First-principles data

Formula & Case & Method & Remark & Result \\
\hline
GaAs (F-43m) at a substitutional Al doping level of 6.9×10²⁰ cm⁻³ (Ga-site dopant fraction x = 3.12%) & periodic array of neutral dopants, at the undoped r2SCAN lattice, no spin-orbit coupling & r²SCAN & not checked against measurements & undoped-host L-valley offset E_L − E_c 0.409 eV; doping-induced change in the conduction valley offset E_L − E_c -0.011 eV \\
GaSb (F-43m) at a substitutional Sc doping level of 5.5×10²⁰ cm⁻³ (Ga-site dopant fraction x = 3.12%) & periodic array of neutral dopants, at the undoped r2SCAN+rVV10 lattice, no spin-orbit coupling & TASK on r2SCAN geometries & not checked against measurements & undoped-host L-valley offset E_L − E_c 0.225 eV; doping-induced change in the conduction valley offset E_L − E_c -0.031 eV; E_Δ − E_CBM (undoped, valley at k = 0.81 k_X) 0.684 eV; change in E_valley − E_c on doping for the conduction valley at k = 0.81 ΓX -0.157 eV \\
AlSb (F-43m) at a substitutional Se doping level of 5.4×10²⁰ cm⁻³ (Sb-site dopant fraction x = 3.12%) & periodic array of neutral dopants, at the undoped r2SCAN+rVV10 lattice, no spin-orbit coupling & HSE06 on r2SCAN geometries & not checked against measurements; its carriers are neither clearly free nor bound & undoped-host L-valley offset E_L − E_c 0.191 eV; energy of the zone-centre electron valley measured from the conduction-band edge, without doping 0.527 eV \\
crystalline GaAs (F-43m) containing 6.25 Tl_Ga impurities per hundred Ga sites (1.4×10²¹ cm⁻³) & periodic array of neutral dopants, at the undoped r2SCAN lattice, no spin-orbit coupling & LAK on r2SCAN geometries & not checked against measurements & undoped-host L-valley offset E_L − E_c 0.276 eV; doping-induced change in the conduction valley offset E_L − E_c 0.011 eV \\